Simulation summary

r²SCAN ΔSCF on r²SCAN+rVV10 geometries predicts that a surface Al atom (bonded to 4 O, and to Si of the adsorbate; 1.6 Å below the adsorbate-free surface's top heavy atom) beside reacted SiCl2 (turned into Cl2HOSi (with OH from the slab, on Al)) on amorphous Al2O3 bearing 7.2 OH groups per square nanometer (coverage 0.90 per nm²) (remark: its lab check passed, but had no case like this; one small patch, and a learned potential made the glass; the surface is metastable, as it has a lower form; its calibration, in a metal, may not carry over; other products may be lower) has a core-level Al 2p3/2 binding energy (from the vacuum level of the adsorbate-free surface, calibrated to one measured line) of 78.94 eV. r²SCAN ΔSCF on r²SCAN+rVV10 geometries predicts that a surface Al atom (bonded to 3 N, and to Cl of the adsorbate; 0.1 Å below the adsorbate-free surface's top heavy atom) beside reacted SiCl4 (split into Cl3Si (on Al and N) and Cl (on Al)) on clean (10-10)-oriented AlN surface (coverage 1.08 per nm²) (remark: its lab check passed, but had no case like this; its calibration, in a metal, may not carry over; other products may be lower) has a core-level Al 2p3/2 binding energy (from the vacuum level of the adsorbate-free surface, calibrated to one measured line) of 77.97 eV. PBEsol ΔSCF on r²SCAN+rVV10 geometries predicts that a surface Al atom (bonded to 6 Ni and 3 Al, and to F of the adsorbate; 0.1 Å above the adsorbate-free surface's top heavy atom) beside reacted WF6 (split into F5W (on Al and Ni) and F (on Al)) on clean (110)-oriented NiAl surface (coverage 1.08 per nm²) (remark: its lab check passed, but had no case like this; its calibration, in a metal, may not carry over; other products may be lower) has a core-level Al 2p3/2 binding energy (from the Fermi level, calibrated to one measured line) of 72.93 eV. PBEsol ΔSCF on r²SCAN+rVV10 geometries gives an Al atom (bonded to 3 C, and to 3 Mo of the surface) of intact adsorbed AlEt3 on bare Mo(110) (coverage 0.89 per nm²) (remark: its lab check passed, but had no case like this; its calibration, in a metal, may not carry over; at best metastable, as a reacted form is lower) a core-level Al 2p3/2 binding energy (from the Fermi level, calibrated to one measured line) of 71.98 eV. PBEsol ΔSCF on r²SCAN+rVV10 geometries gives an Al atom (in AlCl2; bonded to 2 Cl, and to 2 F of the surface) of reacted AlCl3 (split into AlCl2F (with F from the slab, on F) and Cl (on Si)) on Si(100)-(2×1) with the dangling bond of every dimer atom saturated by one F (coverage 0.85 per nm²) (remark: its lab check passed, but had no case like this; its calibration, in a metal, may not carry over; other products may be lower) a core-level Al 2p3/2 binding energy (from the vacuum level of the adsorbate-free surface, calibrated to one measured line) of 81.10 eV. r²SCAN ΔSCF on r²SCAN+rVV10 geometries predicts that an Al atom (bonded to 3 N of the surface) of reacted AlMe2Cl (split into Al (on N), 2 × CH3 (on Si) and Cl (on Si)) on pristine β-Si3N4(0001) (coverage 0.67 per nm²) (remark: its lab check passed, but had no case like this; the surface is metastable, as it has a lower form; its calibration, in a metal, may not carry over; other products may be lower) has a core-level Al 2p3/2 binding energy (from the vacuum level of the adsorbate-free surface, calibrated to one measured line) of 80.42 eV. RPBE ΔSCF on r²SCAN+rVV10 geometries predicts that a surface Al atom (bonded to 6 Al, and to Cl of the adsorbate; 0.3 Å above the adsorbate-free surface's top heavy atom) beside the adsorbed product of the step MoOCl4 → MoOCl3* + Cl* on bare Al(111) (coverage 0.91 per nm²) (remark: its lab check passed, but had no case like this; the product may have lower forms) has a core-level Al 2p3/2 binding energy (from the Fermi level, calibrated to one measured line) of 73.01 eV and a core-level Al 2p3/2 binding-energy shift (relative to the substrate's own line) of 0.37 eV. PBEsol ΔSCF on r²SCAN+rVV10 geometries predicts that an Al atom (in C9H23Al2O2; bonded to 2 O and 2 C) of the adsorbed product of the step O-SiMe3* + [AlMe2(OiPr)]2 → O-Al2Me3(OiPr)2* + SiMe4 (earlier: SiMe3(NMe2) binds at O-H and loses NMe2 as HNMe2) on α-cristobalite SiO2(101) with 4.9 single silanols per nm² (coverage 0.61 per nm²) (remark: its lab check passed, but had no case like this; its calibration, in a metal, may not carry over; the product may have lower forms) has a core-level Al 2p3/2 binding energy (from the vacuum level of the adsorbate-free surface, calibrated to one measured line) of 78.92 eV. PBEsol ΔSCF on r²SCAN+rVV10 geometries gives a surface Al atom (bonded to 6 Ru and 4 Al, and to C of the adsorbate; level with the adsorbate-free surface's top heavy atom) beside intact adsorbed CH3 on clean (110)-oriented RuAl surface (coverage 1.00 per nm²) (remark: its lab check passed, but had no case like this; its calibration, in a metal, may not carry over) a core-level Al 2p3/2 binding energy (from the Fermi level, calibrated to one measured line) of 72.17 eV. HSE06 ΔSCF on r²SCAN+rVV10 geometries predicts that an Al atom (bonded to 3 Cl, and to O of the surface) of intact adsorbed AlCl3 on amorphous InGaZnO4 bearing 6.9 OH groups per square nanometer (coverage 0.86 per nm²) (remark: its lab check passed, but had no case like this; one small patch, and a learned potential made the glass; the surface is metastable, as it has a lower form; its calibration, in a metal, may not carry over; a bond of the surface opens) has a core-level Al 2p3/2 binding energy (from the vacuum level of the adsorbate-free surface, calibrated to one measured line) of 79.47 eV.